* Mg3BN3 in P4/mmm: r2SCAN electron effective mass 0.30 m_e
* LaBiAl2O6 in R3: r2SCAN (remark: doubtful) electron effective mass 0.42 m_e
* Ra2CdSeO6 in Fm-3m: MGGAC electron effective mass 0.19 m_e
* SrAlAuS3 in Cmcm: vdW-DF electron effective mass 0.32 m_e